Simulation summary

PBEsol+D3(BJ) gives InAl3N3P (P3m1) a calculated band gap of 0.00 eV. LDA gives ordered Mg0.25Cd0.5Hg0.25S (Pm) (-2.4% uniaxial deformation along [001]) a calculated band gap of 0.91 eV.